Compound & Symmetry & Case & Theory & Adsorption energy of CO in the RPA [eV] \\
\hline
(001)-oriented intermetallic Ru$_{3}$Zn surface & C2/m & sites: 2 & RPA, on RPBE's structures & -0.07 \\
titanium molybdenum nitride (Ti$_{4}$MoN$_{5}$) & I4/m & (001) facet, sites: 2 & RPA, on RPBE's structures & -1.16 \\
Ni2GaGe3 & R3m & (0001) surface, sites: 2 & RPA, on RPBE's structures & -0.11 \\
(0001)-oriented intermetallic ZrRh$_{3}$Au$_{2}$ surface & R3m & - & RPA, on RPBE's structures & -1.99 \\